a-Ti16Nb12.2Si3.1O68.7
functional: r2SCAN+rVV10
remark: a learned potential made the glass
Cahill-Watson-Pohl minimum thermal conductivity at T = 300 K: 0.99 W/(m·K)
high-temperature minimum thermal conductivity (Cahill model): 1.1 W/(m·K)
longitudinal wave velocity: 5.31 km s⁻¹
S-wave velocity: 2.89 km s⁻¹

a-SiO (atomic ratio Si:O = 91:9, mass density 2.335 g cm⁻³)
functional: r2SCAN+rVV10
remark: a learned potential made the glass
Cahill-Watson-Pohl minimum thermal conductivity at T = 300 K: 1.0 W/(m·K)
high-temperature minimum thermal conductivity (Cahill model): 1.3 W/(m·K)
longitudinal wave velocity: 7.53 km s⁻¹
S-wave velocity: 4.38 km s⁻¹

a-P2O5
functional: r2SCAN+rVV10
remark: a learned potential made the glass
Cahill-Watson-Pohl minimum thermal conductivity at T = 300 K: 0.83 W/(m·K)
high-temperature minimum thermal conductivity (Cahill model): 0.90 W/(m·K)
longitudinal wave velocity: 4.22 km s⁻¹
S-wave velocity: 2.50 km s⁻¹

a-Al27.6Zn15.5O56.9
functional: r2SCAN+rVV10
remark: a learned potential made the glass
Cahill-Watson-Pohl minimum thermal conductivity at T = 300 K: 1.2 W/(m·K)
high-temperature minimum thermal conductivity (Cahill model): 1.4 W/(m·K)
longitudinal wave velocity: 6.35 km s⁻¹
S-wave velocity: 3.41 km s⁻¹

amorphous As33Te67
functional: r2SCAN+rVV10
remark: a learned potential made the glass; its conductivities tend to be high
Cahill-Watson-Pohl minimum thermal conductivity at T = 300 K: 0.23 W/(m·K)
high-temperature minimum thermal conductivity (Cahill model): 0.23 W/(m·K)
longitudinal wave velocity: 2.11 km s⁻¹
S-wave velocity: 1.13 km s⁻¹

a-La31.7Zr6.9O61.4
functional: r2SCAN+rVV10
remark: a learned potential made the glass
Cahill-Watson-Pohl minimum thermal conductivity at T = 300 K: 0.74 W/(m·K)
high-temperature minimum thermal conductivity (Cahill model): 0.81 W/(m·K)
longitudinal wave velocity: 4.66 km s⁻¹
S-wave velocity: 2.32 km s⁻¹

amorphous As31Ge12Sb9Se48
functional: r2SCAN+rVV10
remark: a learned potential made the glass; its conductivities tend to be high
Cahill-Watson-Pohl minimum thermal conductivity at T = 300 K: 0.27 W/(m·K)
high-temperature minimum thermal conductivity (Cahill model): 0.27 W/(m·K)
longitudinal wave velocity: 2.27 km s⁻¹
S-wave velocity: 1.20 km s⁻¹

a-Zn36.4Si9.1O54.5
functional: r2SCAN+rVV10
remark: a learned potential made the glass
Cahill-Watson-Pohl minimum thermal conductivity at T = 300 K: 0.97 W/(m·K)
high-temperature minimum thermal conductivity (Cahill model): 1.1 W/(m·K)
longitudinal wave velocity: 5.29 km s⁻¹
S-wave velocity: 2.55 km s⁻¹

amorphous B60H34Si6 at 1.976 g/cm³
functional: r2SCAN+rVV10
remark: a learned potential made the glass
Cahill-Watson-Pohl minimum thermal conductivity at T = 300 K: 1.9 W/(m·K)
high-temperature minimum thermal conductivity (Cahill model): 3.3 W/(m·K)
longitudinal wave velocity: 10.1 km s⁻¹
S-wave velocity: 5.86 km s⁻¹

a-Pb17Nb10.2Hf7.6Bi3O62.2
functional: r2SCAN+rVV10
remark: a learned potential made the glass
Cahill-Watson-Pohl minimum thermal conductivity at T = 300 K: 0.54 W/(m·K)
high-temperature minimum thermal conductivity (Cahill model): 0.56 W/(m·K)
longitudinal wave velocity: 3.18 km s⁻¹
S-wave velocity: 1.64 km s⁻¹

a-Al26.4Ta9.7O63.9
functional: r2SCAN+rVV10
remark: a learned potential made the glass
Cahill-Watson-Pohl minimum thermal conductivity at T = 300 K: 1.1 W/(m·K)
high-temperature minimum thermal conductivity (Cahill model): 1.3 W/(m·K)
longitudinal wave velocity: 5.89 km s⁻¹
S-wave velocity: 3.27 km s⁻¹

a-Zn32Ga10.2In4.2O53.6
functional: r2SCAN+rVV10
remark: a learned potential made the glass
Cahill-Watson-Pohl minimum thermal conductivity at T = 300 K: 0.92 W/(m·K)
high-temperature minimum thermal conductivity (Cahill model): 1.0 W/(m·K)
longitudinal wave velocity: 5.01 km s⁻¹
S-wave velocity: 2.48 km s⁻¹